CaLu2O2F4 (No. 2) was studied in DFT-HSE06, where its calculated band gap Eg equals 6.2 eV. Zr2I3Br3 (No. 189) was studied in DFT-HSE06, where its calculated band gap Eg equals 1.0 eV. BaAg2Si2 (No. 139) was studied in DFT-r2SCAN, where its calculated band gap Eg equals 0.0 eV. Within G0W0 with spin-orbit coupling, Ba2BiInSe5 (No. 36) is found to have a calculated band gap Eg of 2.0 eV. In the lab, it shows an optical gap of 1.4 eV (powder, 298 K, diffuse reflectance).